## alpha-aluminium oxide, C dopant on an Al site adjacent to a Ca dopant on an Al site, charge -1, spin 1/2, about C1 symmetry, nucleus: O with 1 C at 1.34 Å, 2 Al at 1.89 to 2.10 Å and 1 Ca at 2.11 Å, 1.34 Å from the atom with the most spin
DFT-HSE06 results
principal ¹⁷O hyperfine value (smallest in size): -26.6 MHz
principal ¹⁷O hyperfine value (middle in size): -28.0 MHz
principal ¹⁷O hyperfine value (largest in size): -68.6 MHz
core-polarization part of the isotropic ¹⁷O hyperfine coupling: 8.45 MHz

## ferroelectric orthorhombic hafnium dioxide, Ti dopant on a Hf site adjacent to the H interstitial, charge -2, spin 1/2, about C1 symmetry, nucleus: O with 2 Hf at 2.02 to 2.12 Å and 1 Ti at 2.12 Å, 2.12 Å from the atom with the most spin
DFT-HSE06 results
remark: the electron may be partly the host's own
principal ¹⁷O hyperfine value (smallest in size): -1.74 MHz
principal ¹⁷O hyperfine value (middle in size): 3.97 MHz
principal ¹⁷O hyperfine value (largest in size): 4.71 MHz
core-polarization part of the isotropic ¹⁷O hyperfine coupling: 0.44 MHz